- an S vacancy with added 2 F near the interface of amorphous HfO2 on monolayer WS2, 1.5 Å into the monolayer WS2 from interface 1: HSE06+D3(BJ) (remark: one site in one model; a metastable level; includes a wider rearrangement of the stack; this method missed its lab check) trap level Et(+1/0) measured from EV of the WS₂ monolayer 0.00 eV